Computed values

rev-vdW-DF2 run on AsP₅ in Cm, No. 8 (remark: doubtful: the gap is so narrow that the bands may be inverted) finished: electron effective mass = 0.34 m_e
DFT-LDA run on MgTiZn in P4/nmm, No. 129 finished: density of states within about 0.2 eV of the Fermi level = 0.702 states/eV per atom
rMS-RPBEl run on In8P7As in P3m1 (remark: doubtful: it includes the strain energy of another functional's geometry) finished: formation energy = -0.20 eV/atom
SevenNet-0 (machine-learned potential) run on KNaZnS₂ in C2/c, No. 15 finished: formation energy = -1.03 eV/atom
HSE06 hybrid DFT run on YSc₂AlN₄ in R3̄m, No. 166, +1.6% biaxial strain parallel to (101̄0) (remark: without LO-TO splitting) finished: highest zone-center phonon = 691 cm-1
GGA-PBEsol run on Mg₄TeS₂Se in Pmm2, No. 25 finished: bulk modulus = 49 GPa
HISS run on SnCdZnO₃ in P3̄m1, No. 164 finished: calculated band gap = 1.09 eV
r2SCAN meta-GGA run on Ca₂MgN₂ in C2/m, No. 12, -0.5% biaxial strain parallel to (001) finished: lowest optical phonon at the zone centre (negative if imaginary) = 147.6 cm⁻¹
r²SCAN+rVV10 run on Al₂InP₃ in P6₃22, No. 182 finished: calculated band gap = 0.00 eV
HSE06 hybrid DFT run on Cd₄ZnSeTe₄ in R3m, No. 160 finished: calculated band gap = 1.26 eV
r²SCAN-L run on ε-dititanium nitride, -2% biaxial strain parallel to (110) finished: calculated band gap = 0.00 eV
DFT-LDA run on CaTiTeO₆ in P312, No. 149 finished: hole mass (harmonic mean over directions) = 5.130 m_e
PET-OMat-S (machine-learned potential) run on Al₂B₄N₃P₃ in C222, No. 21 finished: shear modulus (Hill average) = 110.8 GPa, Young's modulus (Hill average) = 274.6 GPa, Poisson's ratio (Hill average) = 0.239, longitudinal speed of sound in a polycrystal = 10.21 km/s, transverse speed of sound in a polycrystal = 5.974 km/s, elastic Debye temperature = 905.0 K
PET-OMAD-S (machine-learned potential) run on SrYAgSe3 in Cmcm (remark: without LO-TO splitting) finished: highest zone-center phonon = 192 cm-1
MS0 run on BAl₃N₂P₂ in P3m1, No. 156 finished: density of states within about 0.2 eV of the Fermi level = 0.077 states/eV per atom
GGA-PBEsol run on Ta₃WMo₂ in P4/mmm, No. 123 finished: bulk modulus = 252 GPa